Computed values

crystal, symmetry, functional, enthalpy of formation [eV atom⁻¹]
ZnGePAs, R3m, DFT (PBEsol), -0.1
orthorhombic ZnSnO₃, Amm2, hybrid DFT (HSE06), -1.4